Computed values

When the (100) surface of Tl2Au2P2Se6 (C2/m) (ending in Se over Tl, from the bulk band edges) is calculated with r2SCAN+rVV10, the ionisation energy is 5.17 eV.